Task: estimate the PBEsol on HSE06 bands with spin–orbit coupling result for YGaN2 (P-4m2).
Answer: μ_n (∥ c, T = 300 K) 530.9 cm²/Vs, 300 K hole mobility μ_p, avg. over crystal directions 39.02 cm²/Vs, μ_h in the basal plane at room temperature 29.09 cm²/Vs, hole mobility along the c axis at room temperature 58.87 cm²/Vs, mean mobility of holes parallel to the strained plane at room temperature 43.98 cm²/Vs and 300 K hole mobility in the direction normal to the strained plane 29.09 cm²/Vs

Task: estimate the PBEsol on HSE06 bands with spin–orbit coupling result for GaBP2 (P-4m2).
Answer: μ_n (∥ c, T = 300 K) 1765 cm²/Vs, electron mobility perpendicular to the strained plane at room temperature 1765 cm²/Vs, 300 K hole mobility μ_p, avg. over crystal directions 634.8 cm²/Vs, μ_h in the basal plane at room temperature 589.2 cm²/Vs and mean mobility of holes parallel to the strained plane at room temperature 589.2 cm²/Vs